First-principles data

a collision-limit estimate on PBE0-D3(BJ) run on gas-phase reaction GeMe3(O2CH) → GeMe3 + O2CH (remark: not checked against measurements) finished: log10(k∞,max/s⁻¹) at 200 °C = -27.1, log10(k∞,max/s⁻¹) at 300 °C = -19.0, log10(k∞,max/s⁻¹) at 400 °C = -13.4
transition-state theory on r2SCAN+rVV10 run on amorphous carbon-doped silicon oxide (SiCOH) with a methyl/Si molar ratio of two thirds (represented by Si₂₇C₁₈O₄₅H₅₄), reaction Si-O + CH3OH → Si-OCH3 + H-O of one molecule with one Si-O bond, one representative site, d(Si–O) = 1.62 Å, ∠Si–O–Si = 150°, attacked Si bound to 3 O + 1 C, leaving O to 2 Si (remark: not checked against measurements; the glass is a bond-switching model; no tunnelling or back reaction) finished: log10 prefactor (s⁻¹, incl. ZPE term, 25 °C) = 12.6, intrinsic rate constant at 400 °C with the molecule in place at the bond (log10 of the value in s⁻¹) = -0.8, log10 of the reaction rate per bond in s⁻¹ at 400 °C, in equilibrium with the gas at 1 bar = -5.8, log10 prefactor (s⁻¹, incl. ZPE term, 400 °C) = 11.7, intrinsic rate constant at 900 °C with the molecule in place at the bond (log10 of the value in s⁻¹) = 4.3, log10 of the reaction rate per bond in s⁻¹ at 900 °C, in equilibrium with the gas at 1 bar = -1.6
HSE06 on r2SCAN geometries run on amorphous In-Ga-Zn-O (In:Ga:Zn = 1:1:4), Zn atom (bonded to 4 O at 1.86 to 2.03 Å), quenched sample no. 2, free of defects (remark: such values missed their lab check; a learned potential made the glass) finished: ⁶⁷Zn quadrupolar coupling constant C_Q = -23.4 MHz
r²SCAN run on 4H-carborundum, iridium substituting for silicon, hexagonal Si site, spin moment 0 μB in charge state +1 and 1 μB in charge state 0 (remark: such energies were too low in their lab check) finished: classical (Franck-Condon) emission energy for radiative electron capture at charge +1 = 0.88 eV, vertical optical transition energy for electron ionization at q = 0 = 1.43 eV, vertical transition energy for radiative hole capture, initial charge state 0 = 1.17 eV, vertical absorption energy for exciting a valence band electron to the defect at charge +1 = 1.73 eV
r2SCAN+rVV10 run on AlCl₃ on the clean, siloxane-closed (0001) surface of α-quartz SiO₂, intact molecule, surface coverage 0.70 nm^-2 (remark: not checked against measurements) finished: adsorption energy relative to ½ Al₂Cl₆ = -0.03 eV
HSE run on tetragonal hafnium dioxide, titanium substituting for hafnium (remark: this charge state isn't settled) finished: minimum Ti–O interatomic distance in charge state -2 = 2.19 Å, distance of the Ti atom from the lattice site, charge -2 = 0.02 Å, minimum Ti–O interatomic distance in charge state -4 = 2.15 Å, distance of the Ti atom from the lattice site, charge -4 = 0.09 Å
rev-vdW-DF2 run on (CH₃)₃CN-precovered Mo(110) (1.7 (CH₃)₃CN per nm²) with adsorbed NH₂NH, cell cross-section 1.75 nm^2 (remark: this method missed its lab check on clean surfaces; the clean surface's cell may differ in width) finished: adsorption energy penalty vs. the clean surface (positive = weaker binding) = 0.05 eV
r2SCAN-D4//ωB97X-D3(BJ) run on gas-phase dissociative electron attachment e⁻ + V(NMe2)4 → V(NMe2)3 + NMe2⁻ (remark: not checked against measurements) finished: thermodynamic threshold (T = 0 K) = 2.63 eV